DFT results

According to PBEsol, MnAlSi (I4mm, No. 107) (remark: doubtful) has an electron effective mass of 0.99 electron masses.

According to MACE-MPA-0 (machine-learned potential), the neutral Si vacancy (site 7 of 8) in HfTiNi₂Si₈ (P1, No. 1) (vs. pure elements, 36 atoms/cell) has a formation energy of 1.22 eV.

At the HSE06 level, the (110) surface of MgLa2Zn (P4/mmm) (10.7 Å film) shows a density of states within about 0.2 eV of the Fermi level of 0.602 states/eV per atom.

According to PBEsol+DMFT, HfCrP (101̄0) (P6̄2m, No. 189) (film thickness 5.7 Å) has a calculated band gap of 0.00 eV.

At the MS0 level, Cs₂NiH₄ (100) (I4/mmm, No. 139) (film thickness 12.2 Å) shows a calculated smallest direct gap of 1.457 eV.

According to PBEsol, the (001) surface of NiTi2O5 (Cmcm) (4.9 Å film) has a magnetic moment of 0.25 μB per atom.

At the BEEF-vdW level, RhPt₂Zn₃ (101) (P4/mmm, No. 123) (film thickness 11.4 Å) shows a calculated band gap of 0.00 eV.

At the HISS level, the (101) surface of Ti4CoGe3 (I4/mcm) (11.0 Å film) shows a calculated band gap of 0.00 eV.

At the r2SCAN+rVV10 level, neutral Zn on the S site in gunningite (H₂ZnSO₅) (simulation box of 36 atoms) shows a net spin moment of the cell of 4 μB and a largest spin moment on one atom of 0.832 μB.

At the AM05 level, Ta₂TiMo₅ (Fmmm, No. 69) shows a density of states within about 0.4 eV of the Fermi level of 0.781 states/eV per atom.

At the r2SCAN level, a Nb-for-Ga substitution in TlSe-type In₀.₅Ga₀.₅Te (I4/mcm, No. 140) (1 of 8 replaced) (remark: doubtful: the moment doesn't fit the electron count, so bands are partly filled on this k-mesh) shows a net spin moment of the cell of 1.877 μB and a largest spin moment on one atom of 1.393 μB.

According to r2SCAN-L, a Sn-for-Cr substitution in cubic Laves phase NbCr₂ (1 of 16 replaced) has a density of states within about 0.4 eV of the Fermi level of 1.001 states/eV per atom.

According to HSE06, the neutral Ge vacancy (next to 1 Ge and 3 Si) in GeSi₂ (Amm2, No. 38) (simulation box of 36 atoms) has a calculated gap between filled and empty levels of 0.000 eV.

At the optPBE-vdW level, HfZn₂Ga₂ (110) (Cmcm, No. 63) (film thickness 7.6 Å) (remark: doubtful: it includes the strain energy of another functional's geometry) shows a surface energy of 1.40 J/m².

At the r2SCAN level, YCoSi (P4/nmm, No. 129) shows a density of states within about 0.4 eV of the Fermi level of 0.684 states/eV per atom.

At the WC level, a Ni-for-Ag substitution in LaAgCdP₂ (P3m1, No. 156) (1 of 9 replaced) (remark: doubtful: the k-mesh, or the interpolation on it, may be too coarse) shows a net spin moment of the cell of 0.499 μB and a largest spin moment on one atom of 0.273 μB.

At the HSE06 level, Mg₂Cd₃Se₂Te₃ (Imm2, No. 44) shows a calculated band gap of 1.89 eV.

At the r2SCAN+D3(BJ) level, the (0001) surface of AuCu2Sn4 (R-3m) (8.9 Å film) (remark: doubtful: it includes the strain energy of another functional's geometry) shows a surface energy of 0.93 J/m².

According to r2SCAN+D3(BJ), Bi3Sb5O4S8 (Imm2) has a median energy of the optical transitions of 2.121 eV and an energy of mixing from Bi2OS2 and Sb2OS2 in the P4/nmm structure of -13.63 meV/atom.

At the r2SCAN level, the neutral Sb vacancy in Rh₂Sb (Pnma, No. 62) (simulation box of 24 atoms) shows a mean outward shift of the defect site's first shell of neighbours of -0.081 Å and a largest shift of a host atom of 0.601 Å.

According to PBEsol, ZrRu₁₇ (C2/m, No. 12) (middle dopant pair) has a density of states within about 0.4 eV of the Fermi level of 0.869 states/eV per atom.

According to HSE06, Ga₃AlAs₂Sb₂ (C2, No. 5) has a calculated widest gap near the Fermi level of 1.296 eV and a calculated gap between filled and empty levels of 1.296 eV.

At the PBEsol level, Se substituting for Te (next to 4 Ba and 2 La) in BaLaTe2 (P4/mmm) (1 in 16) shows a density of states within about 0.4 eV of the Fermi level of 0.543 states/eV per atom.

According to BEEF-vdW, a sheet of Ta2W3S8Se2 (Cm) (2 layers) has a density of states within about 0.2 eV of the Fermi level of 0.259 states/eV per atom.

According to r2SCAN+rVV10, a La-for-Ba substitution in Ba₂PbB₆O₁₂ (R3̄, No. 148) (1 of 4 replaced) has a net spin moment of the cell of 1 μB and a largest spin moment on one atom of 0.166 μB.

According to r2SCAN+rVV10, a neutral native Ga interstitial in Zr₄FeGa (P4/mcc, No. 124) (vs. pure elements, 24 atoms/cell) has a formation energy of 0.01 eV.

According to r2SCAN, Ru₃CuAl₆ (Amm2, No. 38) has a lattice constant a of 4.341 Å, a lattice constant b of 4.342 Å and a lattice constant c of 14.38 Å.

According to N12, MnB (I41/amd) has a density of states within about 0.4 eV of the Fermi level of 0.737 states/eV per atom, a spin polarisation near the Fermi level of 24.27 % and a largest spin moment on one atom of 1.725 μB.

According to HSE06+D3(BJ), a 2D form of V₂CS₂ (P3̄m1, No. 164) (N = 3 layers) has a density of states within about 0.2 eV of the Fermi level of 0.249 states/eV per atom.

At the PET-MAD-S 1.6 (machine-learned potential) level, the neutral S vacancy (next to 2 Cu and 2 Pt) in PtCuPS₂ (Cmc2₁, No. 36) (vs. pure elements, 30 atoms/cell) shows a formation energy of 2.13 eV.

According to HSE06, RaAl₂Te₄ (I422, No. 97) has a calculated widest gap near the Fermi level of 2.401 eV and a calculated gap between filled and empty levels of 2.401 eV.

At the LAK level, CdInSbSe (R3m, No. 160) (remark: doubtful: it includes the strain energy of another functional's geometry) shows a formation energy of -0.53 eV per atom.